DFT results

[DFT (PBEsol)] hexagonal MoWN2 in P-6m2, no. 187, -1% biaxial strain parallel to (0001): lattice strain Δd/d_0 of the (0001) planes = 0.686 %
[DFT (PBE)] trigonal NbAlN2 in P-3m1, no. 164, -2.4% biaxial strain parallel to (0001): lattice strain Δd/d_0 of the (0001) planes = 0.731 %
[DFT (r2SCAN)] trigonal CdZnO2 in P3m1, no. 156, -0.5% biaxial strain parallel to (0001): lattice strain Δd/d_0 of the (0001) planes = 0.493 %
[DFT (PBEsol)] rhombohedral Cd2SeTe in R3m, no. 160, -1.2% biaxial strain parallel to (0001): lattice strain Δd/d_0 of the (0001) planes = 1.055 %
[DFT (PBE)] hexagonal Zr4CdAlC2 in P-6m2, no. 187, +0.75% biaxial strain parallel to (0001): lattice strain Δd/d_0 of the (0001) planes = -0.400 %
[DFT (PBEsol)] rhombohedral Sn5Ge6Si3 in R3m, no. 160, -0.5% biaxial strain parallel to (0001): lattice strain Δd/d_0 of the (0001) planes = 0.225 %
[DFT-LDA] trigonal SnHf3O8 in P3m1, no. 156, +0.5% biaxial strain parallel to (0001): lattice strain Δd/d_0 of the (0001) planes = -0.694 %
[DFT (PBE)] MgZnSiGeO6 in R3, +1.5% biaxial strain in the (0001) plane: lattice strain Δd/d_0 of the (0001) planes = -0.779 %
[DFT-LDA] WZ AlAs, +3% biaxial strain parallel to (0001): lattice strain Δd/d_0 of the (0001) planes = -1.399 %
[DFT (PBE)] grattarolaite (Fe3PO7) in R3m, +1.2% biaxial strain in the (0001) plane (remark: not the ground state): lattice strain Δd/d_0 of the (0001) planes = -1.216 %
[DFT (PBE)] Ga2SbAs in P3m1, +1% biaxial strain in the (0001) plane: lattice strain Δd/d_0 of the (0001) planes = -0.421 %
[PBE+D3(BJ)] trigonal Au3Ag4In5 in P3m1, no. 156, -1% biaxial strain parallel to (0001): lattice strain Δd/d_0 of the (0001) planes = 0.828 %
[DFT (PBE)] rhombohedral InBP2 in R3m, no. 160, -1.2% biaxial strain parallel to (0001): lattice strain Δd/d_0 of the (0001) planes = 0.538 %
[DFT (PBE)] Eu2SeTe in R-3m, -0.8% biaxial strain in the (0001) plane: lattice strain Δd/d_0 of the (0001) planes = 0.634 %
[DFT (PBEsol)] rhombohedral MgZn2In2O6 in R3m, no. 160, +2.4% biaxial strain parallel to (0001): lattice strain Δd/d_0 of the (0001) planes = -2.062 %
[DFT (PBE)] trigonal CdZn2S3 in P3m1, no. 156, -2.4% biaxial strain parallel to (0001): lattice strain Δd/d_0 of the (0001) planes = 1.601 %
[PBE+D3(BJ)] trigonal WMo3S6Se2 in P3m1, no. 156, +1% biaxial strain parallel to (0001): lattice strain Δd/d_0 of the (0001) planes = -0.350 %
[PBE+D3(BJ)] hexagonal WS2 in P63/mmc, no. 194, +3.6% biaxial strain parallel to (0001): lattice strain Δd/d_0 of the (0001) planes = -1.110 %
[PBE+D3(BJ)] trigonal Ga4SeS3 in P3m1, no. 156, -2.4% biaxial strain parallel to (0001): lattice strain Δd/d_0 of the (0001) planes = 1.183 %
[PBE+D3(BJ)] trigonal Hf2Pt2SSe7 in P3m1, no. 156, +1.5% biaxial strain parallel to (0001): lattice strain Δd/d_0 of the (0001) planes = -1.242 %
[rev-vdW-DF2] rhombohedral C in R-3m, no. 166, -3% biaxial strain parallel to (0001): lattice strain Δd/d_0 of the (0001) planes = -0.805 %
[DFT (PBEsol)] hexagonal Ba3PbNb2O9 in P63/mmc, no. 194, -0.5% biaxial strain parallel to (0001): lattice strain Δd/d_0 of the (0001) planes = 0.479 %
[PBE+D3(BJ)] trigonal Hf2S2SeTe in P3m1, no. 156, -1.2% biaxial strain parallel to (0001): lattice strain Δd/d_0 of the (0001) planes = 0.585 %
[DFT (PBEsol)] trigonal AlGa3N2P2 in P3m1, no. 156, +2.4% biaxial strain parallel to (0001): lattice strain Δd/d_0 of the (0001) planes = -1.157 %
[DFT (r2SCAN)] Zn3TlPAs2 in P-6m2, -1% biaxial strain in the (0001) plane: lattice strain Δd/d_0 of the (0001) planes = 0.542 %
[DFT (PBEsol)] rhombohedral NaLiNb2O6 in R3, no. 146, +1% biaxial strain parallel to (0001): lattice strain Δd/d_0 of the (0001) planes = -0.577 %
[DFT (PBEsol)] phenacite-type Ge3N4, -1.2% biaxial strain parallel to (0001): lattice strain Δd/d_0 of the (0001) planes = 0.625 %
[DFT (PBEsol)] rhombohedral Fe3Co3Si2 in R3m, no. 160, -3% biaxial strain parallel to (0001): lattice strain Δd/d_0 of the (0001) planes = 2.168 %
[DFT (r2SCAN)] trigonal Mg2ZnO3 in P3m1, no. 156, -2.4% biaxial strain parallel to (0001): lattice strain Δd/d_0 of the (0001) planes = 2.599 %
[DFT (PBEsol)] rhombohedral CoNiSi4 in R-3m, no. 166, +3% biaxial strain parallel to (0001) (remark: doubtful): lattice strain Δd/d_0 of the (0001) planes = -1.730 %
[DFT (PBEsol)] hexagonal HfCo6Ge6 in P6/mmm, no. 191, +2.4% biaxial strain parallel to (0001): lattice strain Δd/d_0 of the (0001) planes = -1.274 %
[DFT (r2SCAN)] W3Mo5N8 in P-3m1, -1% biaxial strain in the (0001) plane: lattice strain Δd/d_0 of the (0001) planes = 0.556 %